DFT results

According to one-shot HSE06 on r2SCAN+rVV10 orbitals and geometries, a free-standing (-101) film of 8 cation layers cut from monoclinic (P21/c) ZrO2 (with 1 H2O taken up on each face per 35 Å² cell) (remark: not checked against measurements; sensitive to the arrangement of H; the k-mesh can miss a band edge) has an E$_{vac}$ − E$_{CBM}$(bulk) averaged over both faces of 2.41 eV.
According to r2SCAN+rVV10, an unsupported 4-cation-layer (101) slab cleaved from ferroelectric o-HfO$_2$ (Pca21) (3 adsorbed H$_2$O per face in a 36 Å² cell, negative face given 1 H⁺ taken from the positive face, polar direction c) (remark: not checked against measurements; sensitive to the arrangement of H; the k-mesh can miss a band edge) has an E$_{ea}$ relative to the bulk conduction-band edge (positively polarised face) of 1.89 eV and an electron affinity χ of the negatively poled surface, referenced to the bulk conduction band minimum of 0.74 eV.
At the one-shot HSE06 on r2SCAN+rVV10 orbitals and geometries level, a free-standing (001) film of 7 cation layers cut from tetragonal (P42/nmc) Hf0.5Zr0.5O2 (indexed on a 3.6 × 3.6 × 5.2 Å cell, Hf and Zr in alternate planes, bare) (remark: not checked against measurements; the k-mesh can miss a band edge) shows an E$_{vac}$ − E$_{CBM}$(bulk) averaged over both faces of 2.92 eV.